First-principles data

RPBE on r2SCAN geometries gives interstitially incorporated Nb in amorphous TiB₂ (initially placed in the largest voids and relaxed, averaged over sites) (remark: the same calculation in r2SCAN missed its lab check; a learned potential made the glass; the glass settled further at some sites; single hops understate the barrier to diffusion) a single-hop diffusion barrier, easiest hop of 2.61 eV.

rev-vdW-DF2 gives the reaction TiCpCl3* → Ti(cyclo[CCHCHCHCH])Cl3* + H* on Al-terminated Al3Ti(110) precovered with 17.1 H per nm² (supercell area of 1.4 nm²) (remark: the surface itself rearranges; the layer rearranges into a higher form than its reference, and a lower one may exist; the search may have missed a lower arrangement of the layer) a dTS(C-H), breaking bond of 1.46 Å, a ν‡ (magnitude of the imaginary frequency, fixed slab) of 1101 cm-1, a transition-state net Bader charge of the adsorbate of -1.78 e and a ZPE correction to the forward barrier of -0.21 eV.

PBEsol on HSE06 geometries predicts that Hf on Al's site next to a vacancy of N in wurtzite AlN (space group P63mc) (charge +1, spin 1/2, about Cs symmetry, nucleus: Al with 3 N at 1.88 to 1.91 Å, 3.01 Å from the atom with the most spin, mean of 2 alike) (remark: the isotropic part lacks core polarization) has an isotropic component of the aluminum-27 hyperfine interaction of 142 MHz and a ²⁷Al anisotropic hyperfine constant b (A∥ = a + 2b) of 12.5 MHz.

LAK on r2SCAN geometries gives MgZnO₂ in space group Pmc2₁ with 3.12% Ce substitution on the Mg sublattice, 6.6×10²⁰ cm⁻³ (non-SOC calculation, ordered alloy host at its undoped r2SCAN lattice constants, periodic neutral impurity array) (remark: not checked against measurements) a mean energy of the second-lowest majority-spin Ce f level in the conduction band (above the valence band edge) of 4.90 eV, a bottom of the second-lowest majority-spin Ce f level in the conduction band (above the valence band edge) of 4.02 eV, a top of the second-lowest majority-spin Ce f level in the conduction band (above the valence band edge) of 5.74 eV, a filling of the second-lowest majority-spin Ce f level in the conduction band of 0.0 % and a share on Ce of the second-lowest majority-spin Ce f level in the conduction band of 82 %.

HSE06 on r2SCAN geometries gives a Zn atom (bonded to 5 O; to 4 O without the defect; 2.45 Å from the defect) at interstitial H (charge -1; as a hydroxyl; nearest metals Zn at 2.4 Å, Zn at 2.4 Å, Ga at 2.6 Å, In at 2.7 Å and Ga at 3.0 Å) in amorphous indium gallium zinc oxide with an atomic ratio of In:Ga:Zn = 1:3:6 (remark: such values missed their lab check; a learned potential made the glass; metals trap two of the electrons, and in HSE06 such forms are almost never as stable as charge +1; includes a lasting rearrangement of the glass) a ⁶⁷Zn quadrupolar coupling constant C_Q of 23.4 MHz.

r²SCAN gives a pair made of F incorporated on the N sublattice and Ca incorporated on the Ga sublattice (F_N–Ca_Ga) in gallium nitride (lowest-energy structure taken separately for each charge) (remark: not checked against measurements) a relaxation volume (charge state +1, electron reservoir at the VBM) of 13.8 Å3, a charge-state +1 relaxation volume, Fermi level pinned to the conduction band edge of 19.5 Å3, a strain derivative of the defect formation energy, dE_f/dε, for biaxial tension in the (001) plane, q = +1, EF at the VBM of -330 meV/%, a strain derivative of the defect formation energy for uniaxial stress along [100] (tensile strain positive), charge state +1, EF at the VBM, minimum over defect orientations of -115 meV/% and a max. dE_f/dε over orientations (uniaxial stress ∥ [100], tensile ε > 0, q = +1, EF = E_VBM) of -103 meV/%.

r²SCAN predicts that interstitially incorporated Ge in amorphous Ta₅₀N₃₂O₁₈ (initially placed in the largest voids and relaxed, averaged over sites) (remark: a learned potential made the glass) has a Ge Bader charge at the local minimum of -0.28 e, a Ge Bader volume at the local minimum of 19.5 Å3, a local magnetic moment of Ge in the relaxed position of 0 Bohr magnetons and a nearest-neighbor distance of Ge in the relaxed structure of 2.32 Å.

r2SCAN+rVV10//rev-vdW-DF2 gives the reaction C6H6* → cyclo[CCHCHCHCHCH]* + H* on Si-terminated tetragonal WSi2(112) precovered with 14.5 Si per nm² (1.24 nm² cell) (remark: the same calculation in rev-vdW-DF2 missed its lab check on clean surfaces' barriers; the surface itself rearranges; the layer rearranges into a lower form than its reference; the search may have missed a lower arrangement of the layer) a reverse barrier referenced to the products adsorbed separately of 1.80 eV.